Computed values

DFT (LDA) gives Ti2Pd2Zn2InAl in P-4m2 a density of states within about 0.2 eV of the Fermi level of 0.498 states/eV per atom. r2SCAN+rVV10 gives La4NiAl3 in Pmm2, No. 25 a density of states within about 0.2 eV of the Fermi level of 0.938 states/eV per atom. AM05 gives Zr2C in R-3m a density of states within about 0.2 eV of the Fermi level of 0.538 states/eV per atom, a mean Fermi velocity of 3.839 10⁵ m/s, a Drude plasma energy (mean over directions) of 3.772 eV, a Drude plasma energy (in the basal plane) of 4.140 eV, a Drude plasma energy (along c) of 2.899 eV and a resistivity times mean free path, ρλ (mean over directions) of 15.53 10⁻¹⁶ Ω m². DFT-HSE06 gives Hf2ZrCuN in P4/mmm, No. 123 a density of states within about 0.2 eV of the Fermi level of 0.319 states/eV per atom. DFT-r2SCAN gives TiVWSi6 in Fmm2, No. 42 a density of states within about 0.2 eV of the Fermi level of 0.282 states/eV per atom. DFT (LDA) gives Zr2FeZn in P4/mmm, No. 123 a density of states within about 0.2 eV of the Fermi level of 0.711 states/eV per atom, a mean Fermi velocity of 3.160 10⁵ m/s, a spin polarisation near the Fermi level of 13.30 % and a largest spin moment on one atom of 0.956 μB. DFT-r2SCAN predicts that CoPt8 in I4/mmm, No. 139 (+1.5% (001) biaxial strain) has a density of states within about 0.2 eV of the Fermi level of 1.037 states/eV per atom, a spin polarisation near the Fermi level of -18.39 %, a largest spin moment on one atom of 2.352 μB, an energy relative to the unstrained cell of 5.115 meV/atom and a mean in-plane stress, positive in tension of 3.571 GPa. DFT-r2SCAN predicts that ZrAgIn2 in P4/mmm, No. 123 has a density of states within about 0.2 eV of the Fermi level of 0.353 states/eV per atom and a mean Fermi velocity of 6.225 10⁵ m/s.